Calculated properties

Er3Ru4Si12 (space group Cmce), 99Ru Mössbauer spectrum by r2SCAN meta-GGA → average Mössbauer isomer shift (IS) referenced to ruthenium metal -0.27 mm/s
tetragonal Zr5Ru4Ga (space group No. 123), 99Ru Mössbauer resonance by r2SCAN meta-GGA → average Mössbauer isomer shift (IS) referenced to ruthenium metal -0.04 mm/s
Nb4VRu5 (space group P4/mmm), 99Ru Mössbauer spectrum by r2SCAN meta-GGA → average Mössbauer isomer shift (IS) referenced to ruthenium metal 0.06 mm/s
orthorhombic Sc5TiRu6 (space group No. 71), 99Ru Mössbauer resonance by r2SCAN meta-GGA → average Mössbauer isomer shift (IS) referenced to ruthenium metal -0.09 mm/s
orthorhombic Gd2Ru3Ge5 (space group No. 72), 99Ru Mössbauer resonance by r2SCAN meta-GGA → average Mössbauer isomer shift (IS) referenced to ruthenium metal -0.44 mm/s
La3Ru4Si12 (space group Cmce), 99Ru Mössbauer spectrum by r2SCAN meta-GGA → average Mössbauer isomer shift (IS) referenced to ruthenium metal -0.34 mm/s
ZrRu3Al2 (space group P4/mmm), 99Ru Mössbauer spectrum by r2SCAN meta-GGA → average Mössbauer isomer shift (IS) referenced to ruthenium metal -0.32 mm/s
orthorhombic Ti5VRu6 (space group No. 71), 99Ru Mössbauer resonance by r2SCAN meta-GGA → average Mössbauer isomer shift (IS) referenced to ruthenium metal 0.04 mm/s
orthorhombic NbCoRu2 (space group No. 38), 99Ru Mössbauer resonance by r2SCAN meta-GGA → average Mössbauer isomer shift (IS) referenced to ruthenium metal 0.07 mm/s
HfTi5Ru6 (space group Immm), 99Ru Mössbauer spectrum by r2SCAN meta-GGA → average Mössbauer isomer shift (IS) referenced to ruthenium metal 0.00 mm/s
orthorhombic FeRu3 (space group No. 59), 99Ru Mössbauer resonance by r2SCAN meta-GGA → average Mössbauer isomer shift (IS) referenced to ruthenium metal 0.03 mm/s
orthorhombic Nb2Ru3Pd3 (space group No. 47), 99Ru Mössbauer resonance by r2SCAN meta-GGA → average Mössbauer isomer shift (IS) referenced to ruthenium metal -0.10 mm/s
rhombohedral Y3HfRu4 (space group No. 166), 99Ru Mössbauer resonance by r2SCAN meta-GGA → average Mössbauer isomer shift (IS) referenced to ruthenium metal -0.17 mm/s
rhombohedral Ti3Ru4Si (space group No. 166), 99Ru Mössbauer resonance by r2SCAN meta-GGA → average Mössbauer isomer shift (IS) referenced to ruthenium metal -0.16 mm/s
tetragonal Sc2TiRu5Si2 (space group No. 127), 99Ru Mössbauer resonance by r2SCAN meta-GGA → average Mössbauer isomer shift (IS) referenced to ruthenium metal -0.24 mm/s
rhombohedral Sc3HfRu4 (space group No. 166), 99Ru Mössbauer resonance by r2SCAN meta-GGA → average Mössbauer isomer shift (IS) referenced to ruthenium metal -0.11 mm/s
orthorhombic Hf4NiRu3 (space group No. 47), 99Ru Mössbauer resonance by r2SCAN meta-GGA → average Mössbauer isomer shift (IS) referenced to ruthenium metal -0.03 mm/s
orthorhombic V4Ru3Ir (space group No. 47), 99Ru Mössbauer resonance by r2SCAN meta-GGA → average Mössbauer isomer shift (IS) referenced to ruthenium metal 0.04 mm/s
tetragonal Zr3MnRu4 (space group No. 123), 99Ru Mössbauer resonance by r2SCAN meta-GGA → average Mössbauer isomer shift (IS) referenced to ruthenium metal -0.11 mm/s
tetragonal Hf2CoRu5B2 (space group No. 127), 99Ru Mössbauer resonance by r2SCAN meta-GGA → average Mössbauer isomer shift (IS) referenced to ruthenium metal -0.17 mm/s
rhombohedral La6Ru2RhAu (space group No. 146), 99Ru Mössbauer resonance by r2SCAN meta-GGA → average Mössbauer isomer shift (IS) referenced to ruthenium metal 0.21 mm/s
Cu3RuO6 (space group R-3), 99Ru Mössbauer spectrum by r2SCAN meta-GGA → average Mössbauer isomer shift (IS) referenced to ruthenium metal 0.15 mm/s
tetragonal Ru5AlGe4 (space group No. 123), 99Ru Mössbauer resonance by r2SCAN meta-GGA → average Mössbauer isomer shift (IS) referenced to ruthenium metal -0.60 mm/s
orthorhombic NbRu6In5 (space group No. 65), 99Ru Mössbauer resonance by r2SCAN meta-GGA → average Mössbauer isomer shift (IS) referenced to ruthenium metal -0.65 mm/s